PBE+D3(BJ) predicts that Ag2AuBi (F-43m, #216) (remark: doubtful: it includes the strain energy of another functional's geometry) has a formation energy of 0.12 eV per atom.
PBEsol gives Zn2SnGeO6 (R3, #146) a formation energy of -1.62 eV per atom.